Calculated properties

formula	space group	method	remark	E_mix (ref. BeZn2Te3 and BeCd2Te3, both Imm2) [meV per atom]
Be2Zn3CdTe6	P1, #1	PBE	doubtful: it includes the strain energy of another functional's geometry	4.608